First-principles data

With DFT (LDA), we obtain for ScCuSeS (space group Cm) (remark: doubtful: it includes the strain energy of another functional's geometry) a mixing energy relative to ScCuSe₂ and ScCuS₂ in the P3m1 structure of 0.672 meV/atom.